According to DFT-r2SCAN, Zr2HfGeO8 (Cm) (remark: doubtful) has a harmonic mean of the directional hole effective masses of 6.053 mₑ.

According to optB88-vdW, BiLi₂NbO₆ (R3) (remark: doubtful) has a harmonic mean of the directional hole effective masses of 2.094 mₑ.

At the rev-vdW-DF2 level, ordered WSe₀.₇₅Te₁.₂₅ (P3m1) shows a harmonic mean of the directional hole effective masses of 1.553 mₑ.

At the DFT-r2SCAN level, ordered ZnS₀.₅Se₀.₅ (P3m1) (uniaxial [112̄0] strain of +1.5%) shows a harmonic mean of the directional hole effective masses of 0.430 mₑ, a strain-induced change in total energy of 1.240 meV per atom and a stress along the uniaxial loading direction (positive for tension) of 1.304 GPa.

At the DFT (LDA) level, MoS₂Se₂W (P6̄m2) (uniaxial [11̄00] strain of +1.5%) shows a harmonic mean of the directional hole effective masses of 0.727 mₑ.

At the DFT-PBEsol level, GeHfO₈Si₂ (I4̄m2) shows a harmonic mean of the directional hole effective masses of 1.957 mₑ.

At the GLLB-SC level, ordered Ga₀.₅Al₀.₅P (R3m) (in the GaAlAs₂ lattice) shows a harmonic mean of the directional hole effective masses of 0.264 mₑ.

At the DFT (LDA) level, ordered Sn₀.₅Ge₀.₅Se (Pmc2₁) (+1% equibiaxial strain in (001)) shows a harmonic mean of the directional hole effective masses of 0.361 mₑ, a strain-induced change in total energy of 1.360 meV per atom and a mean in-plane stress (negative in compression) of 0.898 GPa.

According to DFT-PBEsol, In2GaAlO6 (P-6m2) (remark: doubtful) has a harmonic mean of the directional hole effective masses of 1.808 mₑ.

According to PBE+D4, Bi₂Sb₂Se₃Te₃ (R3m) (-1% equibiaxial strain in (0001)) (remark: doubtful: the gap is so narrow that the bands may be inverted) has a harmonic mean of the directional hole effective masses of 0.124 mₑ.

At the DFT-PBEsol level, As₂LiNaSe₄ (Cm) (uniaxial [010] strain of -1%) (remark: doubtful) shows a harmonic mean of the directional hole effective masses of 0.408 mₑ.

According to DFT-PBEsol, BaGeO₆SrZr (F4̄3m) (in the BaSrZrSnO₆ lattice) (remark: doubtful) has a harmonic mean of the directional hole effective masses of 1.222 mₑ.

At the DFT-PBE level, CdMg3O4 (P3m1) shows a harmonic mean of the directional hole effective masses of 1.199 mₑ.

According to DFT-PBEsol, ordered Mg₀.₈Zn₀.₂O (I4/m) (remark: doubtful) has a harmonic mean of the directional hole effective masses of 2.381 mₑ.

According to DFT-PBEsol, ordered W₀.₂₅Mo₀.₇₅O₃ (Pm) has a harmonic mean of the directional hole effective masses of 1.747 mₑ.

At the DFT-r2SCAN level, BaO₆PbZr₂ (Pmm2) (uniaxial [001] strain of -1.5%) (remark: doubtful) shows a harmonic mean of the directional hole effective masses of 1.642 mₑ.

At the DFT (LDA) level, Al₃As₂GaSb₂ (Cmm2) (+2.4% equibiaxial strain in (001)) shows a harmonic mean of the directional hole effective masses of 0.122 mₑ, a strain-induced change in total energy of 8.739 meV per atom and a mean in-plane stress (negative in compression) of 2.248 GPa.

At the DFT-PBEsol level, Be₃S₃SeZn (R3m) shows a harmonic mean of the directional hole effective masses of 0.428 mₑ, a modulus of rigidity (Hill average) of 50.36 GPa, a Hill-averaged Young's modulus of 126.2 GPa, a single-crystal elastic constant C11 of 155.4 GPa and a single-crystal elastic constant C12 of 48.66 GPa.

At the TASK level, WMoSSe3 (P3m1) shows a harmonic mean of the directional hole effective masses of 0.801 mₑ.

At the DFT-r2SCAN level, Ba₃O₈SrTi₂ (Amm2) shows a harmonic mean of the directional hole effective masses of 1.508 mₑ.

According to DFT-PBE, ScAl3O6 (Cm) (-0.5% biaxial strain in the (100) plane) has a harmonic mean of the directional hole effective masses of 2.381 mₑ, a strain-induced change in total energy of 0.505 meV per atom and a mean in-plane stress (negative in compression) of -1.676 GPa.

At the PBEsol+U level, K2LiVS4 (Fddd) shows a harmonic mean of the directional hole effective masses of 1.949 mₑ.

At the DFT-r2SCAN level, ordered Hf₀.₂₅Zr₀.₇₅S₂ (P4̄3m) (remark: doubtful) shows a harmonic mean of the directional hole effective masses of 0.901 mₑ.

According to DFT-r2SCAN, O₃SbSc (R3̄) has a harmonic mean of the directional hole effective masses of 2.189 mₑ.

At the DFT-PBEsol level, O₆Pb₂TiZr (P4mm) (-3% equibiaxial strain in (001)) shows a harmonic mean of the directional hole effective masses of 0.491 mₑ, a strain-induced change in total energy of 10.50 meV per atom and a mean in-plane stress (negative in compression) of -3.580 GPa.

At the DFT-r2SCAN level, AlGaO₆Sc₂ (P6̄m2) (uniaxial [11̄00] strain of -0.75%) shows a harmonic mean of the directional hole effective masses of 1.205 mₑ, a strain-induced change in total energy of 0.433 meV per atom and a stress along the uniaxial loading direction (positive for tension) of -1.741 GPa.

According to DFT (LDA), HfPtS₄ (P2/m) (-3.6% equibiaxial strain in (100)) has a harmonic mean of the directional hole effective masses of 0.568 mₑ.

At the PBE+D3(BJ) level, 1T-HfS2 (P-3m1) (+3% biaxial strain in the (0001) plane) shows a harmonic mean of the directional hole effective masses of 0.677 mₑ, a strain-induced change in total energy of 17.96 meV per atom and a mean in-plane stress (negative in compression) of 4.554 GPa.

According to DFT-PBEsol, MoO₉W₂ (Cmmm) ([010], [100] shear strain component = +1.12%) (remark: doubtful: the gap is so narrow that the bands may be inverted) has a harmonic mean of the directional hole effective masses of 1.832 mₑ.

According to PBE+D3, ordered SnS₁.₅Se₀.₅ (Pm) (remark: doubtful) has a harmonic mean of the directional hole effective masses of 0.753 mₑ.

At the DFT (LDA) level, C₈Si₅Zr₃ (P4̄) (+0.5% equibiaxial strain in (100)) (remark: doubtful: the gap is so narrow that the bands may be inverted) shows a harmonic mean of the directional hole effective masses of 0.685 mₑ.

According to DFT-r2SCAN, ordered Ge₀.₁₂₅Si₀.₈₇₅C (R3m) (+0.8% equibiaxial strain in (0001)) has a harmonic mean of the directional hole effective masses of 0.606 mₑ, a strain-induced change in total energy of 2.510 meV per atom and a mean in-plane stress (negative in compression) of 4.695 GPa.